First-principles data

We ran r²SCAN on In₃O₄ (Fd3̄m) and found that its energy of formation is -1.65 eV/atom.
When cubic perovskite BaIrO₃ is calculated with r²SCAN, the energy of formation is -1.71 eV/atom.
When BiMg₂Se₃F (P2₁/m) is calculated with r2SCAN+rVV10, the energy of formation is -1.50 eV/atom.
We ran r2SCAN+U on Cu₄FeGa₃Rh₂O₁₁ (P3m1) and found that its energy of formation is -1.37 eV/atom.